{"compound": "BrClMg2S4Sb2", "space_group": "Cm", "method": "r2SCAN+D4", "static εr": 19.8}
{"compound": "bismuth oxysulphide", "space_group": "C2/c", "method": "DFT (PBEsol)", "static εr": 70.3}
{"compound": "calcium hafnium oxide", "space_group": "R-3", "method": "DFT (r2SCAN)", "static εr": 13.0}
{"compound": "BaO7Te2Zn", "space_group": "Ama2", "system": "under an applied pressure of 7.5 GPa", "method": "DFT (PBEsol)", "static εr": 14.6}
{"compound": "Li2Ga2S3Se", "space_group": "C2", "system": "+6.75% shear strain between [001] and [010]", "method": "DFT (PBEsol)", "static εr": 8.2}
{"compound": "As3Mg2P", "space_group": "Cmc2_1", "method": "N12", "remark": "doubtful", "static εr": 14.6}
{"compound": "AgBr5Pb2", "space_group": "C2/c", "system": "under an applied pressure of 1.5 GPa", "method": "DFT (r2SCAN)", "static εr": 36.9}
{"compound": "NO2SrV", "space_group": "P4mm", "method": "DFT (PBEsol)", "remark": "doubtful", "static εr": 89.1}